Within HSE06 hybrid DFT, the Mg_Si–H_i center in α-quartz silicon(IV) oxide (charge 0, spin 1/2, about C1 symmetry, nucleus: Mg with 4 O at 1.80 to 1.99 Å, part of the defect, 1.89 Å from the atom with the most spin) is found to have a CQ(²⁵Mg) of -20.5 MHz, an asymmetry parameter η of 0.38, a net spin within the atom's Voronoi cell of -0.009 electrons, a PAW-sphere s spin population of the atom of -0.002 electrons, a site-projected net spin of p character (PAW sphere) of -0.003 electrons and an atomic d spin population ρd (PAW sphere) of -0.001 electrons. An O atom (bonded to 1 Al at 1.76 Å, 1 Ga at 1.99 Å and 1 In at 2.26 Å; 2.7 Å from the defect's centre; 0.6 Å into the amorphous In3GaZn2O8 from the interface) at an O vacancy (charge 0; 2.8 Å into the amorphous In3GaZn2O8 from the interface) in a stack of amorphous Al2O3 on amorphous In3GaZn2O8 was studied in PBEsol ΔSCF on HSE06 geometries (remark: atoms' shifts narrowly missed their lab check; one small model of the interface; includes a wider rearrangement of the stack; not converged with the cell's size), where its O 1s binding energy shift with respect to the same atom without the defect equals -0.14 eV and its O 1s initial-state shift referenced to the same atom without the defect equals 0.12 eV. An O atom (bonded to 1 In, 1 Ga and 1 Zn; 2.96 Å from the defect) at an O vacancy (charge +2; the missing O was bonded to 3 In and 1 Zn; nearest metals In at 2.4 Å, In at 2.6 Å, Zn at 2.8 Å, In at 3.2 Å and Zn at 3.3 Å) in amorphous InGaZnO4 of low density (5.24 g/cm³) was studied in r2SCAN meta-GGA (remark: not checked against measurements; a learned potential made the glass; includes a lasting rearrangement of the glass; without the cell's charged background, about 0.2 eV higher per unit of positive charge; with the core hole its sign may differ), where its initial-state contribution to the O 1s binding energy shift from the average over O atoms in the defect-free film equals -0.34 eV and its initial-state ΔBE(O 1s) vs. the same atom without the defect equals 0.02 eV. Within r2SCAN + Landauer transport, the Σ17 (530)[001] symmetric tilt boundary in bcc molybdenum containing silicon impurities (substitutional at Mo site, 3.46 solute atoms/nm²) (remark: this method missed its lab check on pure metals' clean boundaries; may not be converged) is found to have a solute-induced increase in specific grain boundary resistance of -0.029 fΩ m², an AR of 0.831 fΩ m², a R̄ of 49.9 % and an areal Landauer conductance of 0.6005 ×10¹⁵ S/m². Within RPBE on rescaled PBEsol geometries, the close-packed ledge of type A, with a fourfold microfacet, on (111)-oriented surfaces of scandium trialuminide (Al3Sc) (L12 structure, unreconstructed, one layer high, from the vicinal (112) surface with terraces 6.7 Å wide, second lowest-energy edge termination in PBEsol at midway chemical potentials, whose least coordinated atom is Al with 7 neighbours, with 0.33 fewer Sc atoms per period than the crystal and its terraces would have) (remark: the same calculation in r2SCAN+rVV10 missed its lab check) is found to have an E_step per period (μ halfway between the pure-element limits) of 801 meV, a step formation energy β per unit length (chemical potentials halfway between the elemental limits) of 136.9 meV/Å, an aluminum-rich step-edge formation energy per repeat (μ_Al at its pure-element value) of 512 meV and a scandium-rich step-edge formation energy per repeat (μ_Sc at its pure-element value) of 1091 meV. Within ωB97M-V//PBE0-D3(BJ), the gas-phase reaction Ir(acac)(CO)2 + NH3 → Ir(NH2)(CO)2 + Hacac (acac: acetylacetonato) (remark: not checked against measurements) is found to have a ΔH_298K for the reaction of 138.3 kJ/mol, a Gibbs free energy change of the reaction at 298 K and 1 bar of 123 kJ/mol, a Gibbs free energy change of the reaction at 500 K and 1 bar of 111 kJ/mol and a Gibbs free energy change of the reaction at 700 K and 1 bar of 98 kJ/mol. Within optB88-vdW//rev-vdW-DF2, the reaction NiCp2* → Ni(Cp)* + (Cp)* on Ni-terminated δ-Ni2Si(100) (axes b < a < c) precovered with 6.4 CH3 per nm² (lateral cell area: 1.57 nm²) (remark: the same calculation in rev-vdW-DF2 missed its lab check on clean surfaces' barriers; a lower path may have been missed; DFT didn't follow the whole path) is found to have an Ea from the adsorbed reactant of 1.54 eV and a transition-state energy relative to the gas-phase reactant of 0.49 eV. the AbBcA BaCcB configuration of double-layer In2S3 (α-In2Se3 structure type, outer cations tetrahedral, inner cations octahedral) (sites labeled bottom to top, uppercase for anions, external vertical electric field D/ε0, upward taken as positive, frozen geometry) was studied in DFT-LDA (remark: not checked against measurements), where its area-normalized OOP electronic polarizability over ε_0 (slope of the potential step ΔV vs. applied field) equals 15.78 Å. Within DD-RSH-CAM, the point defect Na_i in bixbyite scandium sesquioxide is found to have a closest sodium–oxygen distance, charge state +1 of 2.21 Å and a closest sodium–oxygen distance, charge state 0 of 2.19 Å. Within r2SCAN meta-GGA, the point defect Cr_Zr in monoclinic zirconium(IV) oxide (spin magnetic moments of 2 and 3 μB in charge states 0 and -1, respectively) (remark: such energies were too low in their lab check) is found to have a vertical photoluminescence energy for electron capture at charge 0 of 1.83 eV and an E_opt (vertical), electron photoionization to the conduction band from charge -1 of 3.86 eV. The point defect Li_Si in pentatitanium trisilicide (Ti5Si3) in P63/mcm, hexagonal (rich conditions defined by equilibrium with the elemental solids or by vacancy formation energies falling to zero, other intermetallic or compound phases disregarded) was studied in r2SCAN meta-GGA (remark: not checked against measurements), where its E_sol(Li), Ti-rich, μ_Li = E_bulk(Li) equals 1.43 eV and its E_sol(Li), Si-rich, μ_Li = E_bulk(Li) equals 3.60 eV. The point defect Ir_i in diamond cubic elemental silicon (spin magnetic moments of 0 and 1 μB in charge states +1 and 0, respectively) was studied in HISS (remark: the spin is unsure), where its ΔQ (+1/0) equals 2.17 amu^½ Å and its max. atomic displacement, +1/0 equals 0.12 Å. A Si atom (bonded to 4 Si at 2.34 to 2.35 Å; 2.6 Å from the defect's centre; 6.5 Å into the Si0.75Ge0.25 from the interface) at interstitial H (charge -1; 8.5 Å into the Si0.75Ge0.25 from the interface) in a stack of SiO2/Si0.75Ge0.25(110) strained to Si was studied in HSE06 hybrid DFT (remark: one small model of the interface), where its q_IAO(Si) in the ground state equals -0.02 e. Within PBE0-D3(BJ), the gas-phase reaction MoO2I2 + SiH4 → MoO2HI + SiH3I is found to have an absolute value of the TS imaginary frequency of 281 1/cm, a breaking Si-H bond length in the transition state of 1.685 Å, a breaking Mo-I bond length in the transition state of 2.845 Å, a forming Mo-H bond length in the transition state of 1.800 Å and a forming I-Si bond length in the transition state of 2.794 Å. The point defect Al_Li in ferroelectric lithium metatantalate was studied in r2SCAN meta-GGA, where its unpaired-electron count n_unp at a net charge of +2 equals 0.0 and its unpaired-electron count n_unp at a net charge of +1 equals 1. Within ωB97X-D3(BJ), gaseous BMe2(OCH2CF3)⁺ (doublet, cation of: dimethyl(2,2,2-trifluoroethoxy)borane) is found to have a highest methyl ligand spin population (Hirshfeld) of 0.45 and a Hirshfeld spin population on the 2,2,2-trifluoroethoxo ligand of 0.13. Pd3As in I-4, tetragonal (r2SCAN-relaxed structure) was studied in LAK, where its ballistic conductance per unit area across the (001) plane equals 0.396 ×10¹⁵ S/m², its ballistic conductance per unit area across the (100) plane equals 0.253 ×10¹⁵ S/m², its ballistic conductance per unit area across the (110) plane equals 0.258 ×10¹⁵ S/m², its ballistic conductance per unit area across the (101) plane equals 0.376 ×10¹⁵ S/m² and its ballistic conductance per unit area across the (111) plane equals 0.362 ×10¹⁵ S/m². the zinc-blende phase of GaN in which beryllium substitutes for 8.33% of the cations and oxygen for 8.33% of the anions (cell and ions relaxed to zero stress, single Ga44Be4N44O4 SQS cell) was studied in r2SCAN+rVV10, where its unit-cell volume per cation site equals 22.00 Å^3. Within TASK, interstitial H near the HfO2/Si(001) interface (0.9 Å into the Si from interface 1, the upper (001) face of Si against HfO2, bonded to 1 O at charge +1, bonded to 1 Si at charge -1) (remark: one site in one model; its depth differs with its charge; the same calculation in HSE06 missed its lab check) is found to have an energy of the +1/-1 charge transition level above the valence-band maximum of silicon of 0.38 eV. Within RPBE, V_Si at the Lu-terminated (010) surface of CrB-type LuSi (most stable bulk-truncated termination) (remark: not checked against measurements; uses lower magnetic states in which it wasn't relaxed; this ideal face wouldn't be stable in equilibrium) is found to have a ΔEf^eff vs. stoichiometric bulk at 300 °C of 1.44 eV. gaseous Zn(OMe)2 (name: dimethoxozinc) was studied in ωB97M-V without VV10//ωB97X-D3(BJ), where its dipole moment μ equals 1.37 D. Within optB88-vdW//rev-vdW-DF2, the reaction Mo(Cp)* + H* → Mo* + CpH* on Si-terminated Mo3Si(110) (remark: the same calculation in rev-vdW-DF2 missed its lab check; a lower minimum lies just before the saddle; only an estimate, as no saddle converged) is found to have an energy barrier measured from the isolated adsorbed reactants of 2.65 eV. Within r2SCAN meta-GGA, an O atom (bonded to 2 In and 1 Ga; 2.94 Å from the defect) at an O vacancy (charge +2; the missing O was bonded to 3 In; nearest metals In at 2.3 Å, In at 2.5 Å, In at 3.0 Å, In at 3.2 Å and In at 3.3 Å) in In-Ga-Zn oxide (amorphous, 5:1:6 metal atomic ratio) (remark: such values missed their lab check; a learned potential made the glass; includes a lasting rearrangement of the glass) is found to have a C_Q(¹⁷O) of 6.72 MHz and an electric field gradient asymmetry parameter of 0.10. The reaction RuO4 → RuO3* + O* at a full inhibitor layer of butylamine (bound by BuNH2 → C4H10N* + ½ H2; 6.1 per nm²), less one molecule per cell, on bare Cu(111) (1.48 nm² cell) was studied in rev-vdW-DF2//r2SCAN+rVV10 (remark: not checked against measurements), where its energy of the adsorbed products relative to the separated reactants equals -1.94 eV. the gas-phase dissociative electron attachment e⁻ + nHexNH2 → CH3CH2CH2CH2CH2CHNH2 + H⁻ (parent molecule: hexylamine) was studied in ωB97M-V//ωB97X-D3(BJ) (remark: not checked against measurements), where its thermodynamic threshold (T = 0 K) equals 3.10 eV. [Co(NH3)4(H2O)2]2+ in water (S = 3/2 state in an octahedral environment) was studied in ωB97M-V/SMD//B3LYP-D4 with no outer waters, where its HOMO level equals -9.404 eV, its lowest unoccupied molecular orbital (LUMO) energy (state may be diffuse) equals 0.564 eV, its ΔG_solv (implicit solvent) equals -815.7 kJ/mol and its μ (center-of-mass origin) equals 3.21 D. Within r2SCAN meta-GGA, wurtzite AlN doped with 41.7% Sc on the cation sites (cell and ions relaxed to zero stress, single Al28Sc20N48 SQS cell) (remark: the same calculation in r2SCAN+rVV10 missed its lab check; functionals disagree widely) is found to have a square of the thickness-mode electromechanical coupling factor kt of 25.1 %. The reaction O-H* + MoO2Cl2 → O-MoO2Cl* + HCl at a full inhibitor layer of 3-hexyne (bound by hexyne + H* → C6H11*; 2.7 per nm²), less one molecule per cell, on amorphous TiO2 surface bearing 4.1 OH groups per nm² (in-plane cell area 1.46 nm², pressure of the gas 10 Pa) was studied in transition-state theory on HSE06-D3(BJ)//r2SCAN+rVV10 (remark: not checked against measurements; an unconfirmed saddle; one patch of a glass that a learned potential made; the separated products may be too high; with estimated vibrations), where its log10 of the net rate per site in s⁻¹ at 250 °C, for this reaction in the absence of competing ones equals 4.2, its log10 of the net rate per site in s⁻¹ at 400 °C, for this reaction in the absence of competing ones equals 4.2 and its log10 of the net rate per site in s⁻¹ at 550 °C, for this reaction in the absence of competing ones equals 4.1. K on Zn's site in wurtzite ZnO in P63mc (in its lowest form at each charge) was studied in r2SCAN meta-GGA (remark: not checked against measurements), where its relaxation volume ΔV_rel of the -1 charge state, Fermi energy at the valence band edge equals 11.3 Å^3, its relaxation volume at charge -1, Fermi level at the bottom of the conduction band equals 9.7 Å^3, its dE_f/dε_∥ ((001) biaxial strain, tension positive, charge state -1, EF = E_VBM) equals -111 meV/% and its dE^f/dε under [100] uniaxial tension, charge state -1, EF = EV equals -29 meV/%. the decomposition of adsorbed SiH2Cl2 to adsorbed SiHCl2 and adsorbed H on silicon-terminated C54 TiSi2(111) with 8.8 preadsorbed bromine atoms per square nanometer (lateral cell area: 1.36 nm²) was studied in harmonic transition-state theory on r2SCAN+rVV10//rev-vdW-DF2 (remark: the same calculation in rev-vdW-DF2 missed its lab check on clean surfaces' barriers; the surface itself rearranges; the layer rearranges into a lower form than its reference; the layer has a lower arrangement that the search missed; counts from the reactant's rearranged layer; the top may be too high, as its layer is in a higher form than the reactant's; the search may have missed a lower arrangement of the layer; may include a further rebuilding of the surface; the layer is metastable), where its log10 of the forward rate constant in s⁻¹ at 200 °C equals -9.7, its log10 of the forward rate constant in s⁻¹ at 300 °C equals -5.9 and its log10 of the forward rate constant in s⁻¹ at 400 °C equals -3.3. e + TiCl3(O2CH) → O2CH + TiCl3+ + 2e (dissociative ionization, gas phase) was studied in ωB97M-V//ωB97X-D3(BJ) (remark: not checked against measurements), where its thermodynamic threshold (T = 0 K) equals 13.00 eV. the gas-phase dissociative electron attachment e⁻ + MnO2 → MnO + O⁻ was studied in PBE0-D3(BJ)//ωB97X-D3(BJ) (remark: not checked against measurements), where its thermodynamic threshold (T = 0 K) equals 2.48 eV.